Calculated properties

At the HSE level, HgS2Se2W2 (P-3m1, #164) (carriers: both) (remark: or more) shows a HSE06 electron effective mass along the heaviest direction of 50 m₀.
At the HSE level, Al4Mo2O9 (P-3c1, #165) (carriers: electrons) (remark: or more, without spin-orbit coupling) shows a HSE06 electron effective mass along the heaviest direction of 50 m₀.
At the HSE level, H5Mo2N8O2Re3 (Cm, #8) (carriers: electrons) (remark: or more) shows a HSE06 electron effective mass along the heaviest direction of 50 m₀.